We ran r²SCAN+rVV10 on hexagonal CsTiI3 (P63/mmc) and found that its largest atomic moment is 1.55 μB and its magnetisation is 0.00 T.
We ran r²SCAN on tetragonal LuSc2Ru (I-42m) (remark: the magnetic order is undecided) and found that its largest atomic moment is 0.11 μB, its magnetisation is 0.05 T, its size of the spin polarisation at Fermi level is 15 % and its lead of parallel spins over the best other order is 3 meV per magnetic atom.
When orthorhombic vanadium disulfide (Ibam) is calculated with r²SCAN (remark: the magnetic order is undecided), the largest atomic moment is 0.93 μB, the magnetisation is 0.00 T and the lead of parallel spins over the best other order is -1 meV per magnetic atom.
When tetragonal CoNiBeSi (P4/nmm) is calculated with r²SCAN, the largest atomic moment is 0.71 μB, the magnetisation is 0.22 T, the size of the spin polarisation at Fermi level is 27 % and the lead of parallel spins over the best other order is 27 meV per magnetic atom.
When rhombohedral Sc5B6 (R-3m) is calculated with r²SCAN, the largest atomic moment is 0.46 μB, the magnetisation is 0.08 T, the size of the spin polarisation at Fermi level is 6 % and the lead of parallel spins over the best other order is 0.9 meV per magnetic atom.
We ran r²SCAN on rhombohedral Lu2Mn3Al (R-3m) and found that its largest atomic moment is 3.73 μB, its magnetisation is 0.00 T, its size of the spin polarisation at Fermi level is 0.0 % and its lead of parallel spins over the best other order is -144 meV per magnetic atom.
When orthorhombic Mn2SnSeS3 (Amm2) is calculated with r²SCAN+rVV10, the largest atomic moment is 4.30 μB, the magnetisation is 0.00 T and the lead of parallel spins over the best other order is -93 meV per magnetic atom.
We ran r²SCAN+rVV10 on orthorhombic MnAs2 (I212121) and found that its largest atomic moment is 4.19 μB, its magnetisation is 0.00 T and its lead of parallel spins over the best other order is -102 meV per magnetic atom.
We ran r²SCAN on tetragonal CaMgNi2N2 (P-4m2) and found that its largest atomic moment is 0.74 μB, its magnetisation is 0.29 T, its size of the spin polarisation at Fermi level is 48 % and its lead of parallel spins over the best other order is 5 meV per magnetic atom.
We ran r²SCAN on tetragonal W3Mn3C (P4/mmm) and found that its largest atomic moment is 2.71 μB, its magnetisation is 0.72 T, its size of the spin polarisation at Fermi level is 50 % and its lead of parallel spins over the best other order is 109 meV per magnetic atom.
When rhombohedral BeCrF6 (R-3) is calculated with r²SCAN+U, the largest atomic moment is 1.65 μB, the magnetisation is 0.29 T and the lead of parallel spins over the best other order is 3 meV per magnetic atom.
When monoclinic WSiO4 (C2/m) is calculated with r²SCAN+U, the largest atomic moment is 0.60 μB, the magnetisation is 0.00 T and the lead of parallel spins over the best other order is -215 meV per magnetic atom.
We ran r²SCAN on cubic BaNiH3 (Pm-3m) and found that its largest atomic moment is 0.49 μB, its magnetisation is 0.00 T, its size of the spin polarisation at Fermi level is 0.0 % and its lead of parallel spins over the best other order is -20 meV per magnetic atom.
We ran r²SCAN on LuRu3Si2 (P6/mmm) (remark: the magnetic order is undecided) and found that its largest atomic moment is 0.33 μB, its magnetisation is 0.12 T, its size of the spin polarisation at Fermi level is 20 % and its lead of parallel spins over the best other order is 3 meV per magnetic atom.
When orthorhombic rhodium vanadate (Cmmm) is calculated with r²SCAN, the largest atomic moment is 0.39 μB, the magnetisation is 0.04 T, the size of the spin polarisation at Fermi level is 55 % and the lead of parallel spins over the best other order is 5 meV per magnetic atom.
When rhombohedral Mo6Mn (R-3) is calculated with r²SCAN, the largest atomic moment is 3.28 μB, the magnetisation is 0.00 T, the size of the spin polarisation at Fermi level is 0.0 % and the lead of parallel spins over the best other order is -5.6 meV per magnetic atom.
When tetragonal CaNi2B2 (I4/mmm) is calculated with r²SCAN, the largest atomic moment is 0.18 μB, the magnetisation is 0.08 T, the size of the spin polarisation at Fermi level is 16 % and the lead of parallel spins over the best other order is 0.0 meV per magnetic atom.
When hexagonal La3Ru4I (P-6m2) is calculated with r²SCAN+rVV10, the largest atomic moment is 0.47 μB, the magnetisation is 0.00 T, the size of the spin polarisation at Fermi level is 0.0 % and the lead of parallel spins over the best other order is -7.8 meV per magnetic atom.
When rhombohedral bismuth ferrite is calculated with r²SCAN+U, the largest atomic moment is 3.89 μB, the magnetisation is 0.00 T and the lead of parallel spins over the best other order is -210 meV per magnetic atom. Experimentally, BiFeO3 (R3c) has an ordered moment of 3.8 μB (for Fe, approximate). Experimentally, BiFeO3 (R3c) has a saturation magnetisation of 0.01488 T (film, 298 K, weak ferromagnetism, maximum field 2387 kA/m).
When tetragonal Ti3In4 (P4/mbm) is calculated with r²SCAN (remark: the magnetic order is undecided), the largest atomic moment is 0.95 μB, the magnetisation is 0.00 T and the size of the spin polarisation at Fermi level is 0.0 %.
When cubic CaY3 (Pm-3m) is calculated with r²SCAN, the largest atomic moment is 0.47 μB, the magnetisation is 0.00 T, the size of the spin polarisation at Fermi level is 0.0 % and the lead of parallel spins over the best other order is -4 meV per magnetic atom.
When tetragonal ScHf2Si2 (P4/mbm) is calculated with r²SCAN, the largest atomic moment is 0.16 μB, the magnetisation is 0.09 T, the size of the spin polarisation at Fermi level is 1 % and the lead of parallel spins over the best other order is 4 meV per magnetic atom.
We ran r²SCAN+U on Sr2CoSbO6 (P-1) and found that its largest atomic moment is 2.98 μB, its magnetisation is 0.00 T and its lead of parallel spins over the best other order is -51 meV per magnetic atom.
When NiCr2S4 (C2/m) is calculated with r²SCAN (remark: the magnetic order is undecided), the largest atomic moment is 2.62 μB, the magnetisation is 0.00 T and the lead of parallel spins over the best other order is -69 meV per magnetic atom. Measurements on NiCr2S4 (C2/m) find an ordered moment of 2 μB (monoclinic, for Cr, neutron diffraction).